Mo growth on Mo(110) by thermal ALD, half-cycle A: MoO2F2, half-cycle B: H2, doses: 10 Pa for 2 s then 100 Pa for 10 s, with 5 s purges
functional: a mean-field microkinetic model on r2SCAN+rVV10//rev-vdW-DF2 (worse than guessing on published processes)
remark: this model missed its lab check; saturation is unsure, as dense layers rebuild the surface; no growth of Mo; that may be false, as this functional puts deposition too far uphill
net Mo atom uptake per ALD cycle at 100 °C: 0.00 atoms/nm²
net Mo atom uptake per ALD cycle at 200 °C: 0.00 atoms/nm²